DFT results

formula  symmetry  method  result
ZrSn  Cmcm  TM  density of states within about 0.2 eV of the Fermi energy 0.503 states/eV per atom; average band velocity magnitude at EF 3.455 10⁵ m/s
MgSc2N  P63/mmc  vdW-DF  density of states within about 0.2 eV of the Fermi energy 1.035 states/eV per atom